Calculated properties

compound  symmetry  system  theory  remark  result
zircon-type ZrSiO4  -  vacancy–P complex (V_O–P_Si), charge 0, spin 1/2, about Cs symmetry, nucleus: Zr with 7 O at 2.15 to 2.29 Å, with the most spin  PBEsol on HSE06 geometries  -  net spin on the atom (in its Voronoi cell) 0.394 electrons
net deposition reaction HfBr4 (g) + 8 SiH2I2 (g) -> HfSi2 (s) + 4 SiI4 (g) + 2 SiBr2 (g) + 8 H2 (g)  -  -  optB88-vdW//rev-vdW-DF2  this method missed its lab check, putting depositions too far uphill  electronic reaction energy 3.43 eV; reaction free energy with each gas at 1 bar (200 °C) 1.04 eV; reaction free energy with each gas at 1 bar (300 °C) 0.61 eV; reaction free energy with each gas at 1 bar (400 °C) 0.16 eV
near-interface Si dangling bond with three O back-bonds at SiO2/Si-strained Si0.75Ge0.25(110)  -  4.3 Å into the amorphous SiO2 from interface 2, total charge 0, reaction: Si-H + HCl → Si-Cl + H2  HSE  one path at one site in one model; an end point may not be fully relaxed; the reactants have a lower arrangement; not checked against measurements  forward barrier 1.01 eV; reaction energy (final less initial state) -1.53 eV
hydroxylated hexagonal La2O3(0001) with a surface OH concentration of 10.0 × 10¹⁴ cm⁻²  -  C atom (bonded to O and 2 C) of intact adsorbed hexafluoroacetylacetone (enol), coverage 0.83 per nm²  HSE06 ΔSCF on r2SCAN+rVV10 geometries  its lab check passed, but had no case like this; one of several forms of this termination; the surface is metastable, as it has a lower form; a bond of the surface opens; a little less sure, as it converged slowly  core-level C 1s binding energy (from the vacuum level of the adsorbate-free surface, calibrated to one measured line) 290.48 eV
H transfer from adsorbed Ti(CH3)Cl3 to the surface, leaving adsorbed Ti(CH2)Cl3, on Si-terminated C54-TiSi2(111) already bearing 8.8 CH3 per square nanometer  -  1.36 nm² cell  RPBE//rev-vdW-DF2  the surface itself rearranges; the layer rearranges into a higher form than its reference, and a lower one may exist; may include a further rebuilding of the surface; the clean surface was searched harder than the layer; it binds differently on the clean surface  energy of the transition state less that on the clean surface, both relative to the gas 2.65 eV
CH3CHC adsorbed on θ-CuAl2(101) (Al/Cu-terminated)  -  -  r2SCAN+rVV10//rev-vdW-DF2  the same calculation in rev-vdW-DF2 missed its lab check  formation energy (against CH4(g) and H2(g)) 3.57 eV
gaseous TiCpH2  -  name: (cyclopentadienyl)dihydridotitanium  binary-encounter-Bethe (BEB) theory on G0W0 levels//ωB97X-D3(BJ)  not checked against measurements  peak total electron-impact ionization cross section 16.7 Å²; electron energy at the peak of the ionization cross section 72 eV
an intermediate of the gas-phase ligand exchange CrO2Cl2 + AlH(CH3)2 → CrH(O)2Cl + Al(CH3)2Cl  -  singlet, with both the old and the new bonds  ωB97M-V//ωB97X-D3(BJ)  not checked against measurements  enthalpy at 298 K relative to the separated reactants -105.1 kJ/mol
gas-phase protolysis Si(CH3)3(N(CH3)2) + CH3CH2OH → Si(CH3)2(N(CH3)2)(OCH2CH3) + CH4  -  -  r2SCAN-D4//ωB97X-D3(BJ)  -  reaction enthalpy at 298 K -123.4 kJ/mol
diamond-cubic germanium  Fd-3m  vacancy–Bi complex (V_Ge–Bi_Ge), at the measured lattice, charge 0, spin 1/2, about Cs symmetry, nucleus: Ge with 4 Ge at 2.44 to 2.46 Å, 4.18 Å from the atom with the most spin, mean of 2 alike  HSE  probably depends on the cell's size; sensitive to the k-mesh; rough, as it's sensitive to the k-mesh; the isotropic part lacks core polarization  isotropic ⁷³Ge hyperfine coupling a -4.17 MHz; axial ⁷³Ge hyperfine coupling b (A∥ = a + 2b) -1.26 MHz
amorphous InGaZnO_x (In/Ga/Zn molar ratio 1/3/2)  -  Ga atom (bonded to 4 O; 3.13 Å from the defect) at interstitial H (charge -1; as H on metal; nearest metals Ga at 1.8 Å, Zn at 1.8 Å, Zn at 2.8 Å, In at 2.9 Å and Ga at 3.1 Å)  HSE06 on r2SCAN geometries  such values missed their lab check; a learned potential made the glass; usually not the lowest form at this charge  quadrupole coupling C_Q of ⁷¹Ga -18.2 MHz
monoclinic hafnium oxide  P21/c  O–W complex (O_i–W_Hf), charge +1, spin 1/2, about C1 symmetry, nucleus: O with 2 O at 2.03 to 2.25 Å and 3 Hf at 2.11 to 2.36 Å, part of the defect and with the most spin  PBEsol on HSE06 geometries  this charge is never the stable one  isotropic ¹⁷O hyperfine coupling a -39.5 MHz; axial ¹⁷O hyperfine coupling b (A∥ = a + 2b) -82.3 MHz; quadrupole coupling eQVzz/h of ¹⁷O -6.88 MHz; net spin on the atom (in its Voronoi cell) 0.517 electrons